Simulation summary

1. S2 Se2 Sn1 V1 [P-3m1, trigonal], biaxial ε_∥ = +1%, (0001) plane: HSE06+D3(BJ) mean atomic volume 21 Å³ per atom
2. In1 N2 Sc1 [P-4m2, tetragonal]: SevenNet-0 (machine-learned potential) mean atomic volume 15 Å³ per atom
3. N1 Y2 [R-3m, rhombohedral]: mBEEF mean atomic volume 21 Å³ per atom
4. Mo1 Nb3 W2 [Amm2, orthorhombic]: SCAN+rVV10 mean atomic volume 16 Å³ per atom
5. C1 Si4 Sn1 [Imm2, orthorhombic]: DFT (PBEsol) mean atomic volume 18 Å³ per atom
6. C1 Ga1 Hf2 [R-3m, rhombohedral]: DFT (PBEsol) mean atomic volume 16 Å³ per atom
7. FeIn [Pm-3m]: SevenNet-0 (machine-learned potential) mean atomic volume 17 Å³ per atom
8. Ag2 B1 Pt6 [Fm-3m, cubic]: DFT (PBEsol) mean atomic volume 15 Å³ per atom
9. Hg1 Sb2 [P-3m1, trigonal]: r2SCAN+rVV10 mean atomic volume 29 Å³ per atom
10. Al6As5Sb [P-4m2]: DFT (PBEsol) mean atomic volume 24 Å³ per atom
11. Ba2 Ga3 Si1 [P6/mmm, hexagonal]: MS-B86bl mean atomic volume 28 Å³ per atom
12. Ba5 In1 [P4/mmm, tetragonal], biaxial ε_∥ = -1.2%, (100) plane: MACE-MPA-0 (machine-learned potential) mean atomic volume 54 Å³ per atom